When Cd<sub>2</sub>Cs<sub>2</sub>SSe<sub>2</sub> (C2/m, No. 12) (+2% biaxial strain in the (100) plane) is calculated with SevenNet-0+D3(BJ) (machine-learned potential) (remark: without LO-TO splitting), the highest optical phonon frequency at Γ is 285 cm⁻¹.

When Se<sub>2</sub>Te (C2, No. 5) (+1.6% uniaxial strain along [010]) is calculated with optB86b-vdW (remark: doubtful: it relaxed to a cell whose proportions differ from the given one's by over 8%; without LO-TO splitting), the highest optical phonon frequency at Γ is 172 cm⁻¹.

We ran r²SCAN+D3(BJ) on BiSe<sub>3</sub>Si (P-31m, No. 162) (remark: without LO-TO splitting) and found that its highest optical phonon frequency at Γ is 544 cm⁻¹.

We ran r2SCAN on CuIn3Sb2Te2 (P-4m2) (-2% uniaxial strain along [100]) (remark: without LO-TO splitting) and found that its highest optical phonon frequency at Γ is 187 cm⁻¹.

We ran r2SCAN on ordered K0.25Rb0.75SrBi (I4mm) (biaxially strained by +1.2% in the (001) plane) (remark: without LO-TO splitting) and found that its highest optical phonon frequency at Γ is 143 cm⁻¹.

When AsCuFSr (P4/nmm, No. 129) is calculated with HSEsol (remark: without LO-TO splitting), the highest optical phonon frequency at Γ is 293 cm⁻¹.

We ran r2SCAN on Sr2CuO3 (Immm) (-1% biaxial strain in the (010) plane) (remark: without LO-TO splitting) and found that its highest optical phonon frequency at Γ is 508 cm⁻¹.

When Br<sub>2</sub>ILi (R-3m, No. 166) is calculated with PBEsol (remark: without LO-TO splitting), the highest optical phonon frequency at Γ is 228 cm⁻¹.